Simulation summary

| Compound | Symmetry | Case | Method | Remark | Result |
|---|---|---|---|---|---|
| monoclinic HfZr2Ni3PdAs4 | Pm | p-type carriers | r2SCAN+SOC | The undoped crystal's own electrons and holes change the coefficient by 10 μV/K or more up to 10²¹ per cm³ at 300 K, up to 10²¹ at 600 K and up to 10²¹ at 900 K, and the second set's often at heavier doping and lower temperature too. Those values, of which some even have their sign reversed, hang on the overlap, and on giving electrons and holes the same relaxation time. r2SCAN can close a real gap. HSE06 gives these bands no gap | highest power factor over relaxation time (300 K) 0.71 ×10¹⁰ W/(m K² s); highest power factor over relaxation time (600 K) 0.72 ×10¹⁰ W/(m K² s); highest power factor over relaxation time (900 K) 0.14 ×10¹⁰ W/(m K² s) |
| Mg2ScWO6 | P1 | - | r2SCAN+U and HSE06 | - | highest polar longitudinal frequency 830 cm-1 |
| tetragonal Tl5Se2I | I4/mcm | - | r2SCAN and r2SCAN+rVV10 | - | electronic permittivity 11.1; ionic permittivity 22.5; refractive index 3.34; birefringence 0.141; reflectance below the gap 0.291; electronic polarisability 46.8 Å³ per formula unit |
| NaSr4B3N6 | Im-3m | - | r2SCAN meta-GGA | - | strongest infrared line 1714 cm-1; strongest infrared line's intensity 5200 km/mol; total infrared intensity 9725 km/mol; highest polar longitudinal frequency 1746 cm-1 |